At the PET-OMAD-S (machine-learned potential) level, rhombohedral scandium indium aluminum antimonide ScIn2Al2Sb5 (R3m) shows a formation energy per atom of -0.14 eV/atom.